DFT results

Formula, System, Theory, "Mean distance from Si to 4 In neighbours (for the defect's Si, 64-site cell, one k-point) [Å]"
InP (indium phosphide), "Si replacing P (Si_P), -1 charge state, T_d symmetry", HSE06 at r2SCAN's lattice, 2.533